First-principles data

When Ca3Mg3La4 in P2/m is calculated with PET-MAD-S 1.6 (machine-learned potential) (remark: doubtful: the cell and its end members may not have kept one structure), the energy of mixing from Ca3La2 and Mg3La2 in the R-3m structure is -77.88 meV/atom.